First-principles data

Crystal; Method; Lattice constant a [Å]; Unit-cell parameter c [Å]; measured
chalcopyrite magnesium silicon phosphide; BLYP; 5.768; 10.546; a = 5.72, c = 10.12 Å (chalcopyrite, 298 K)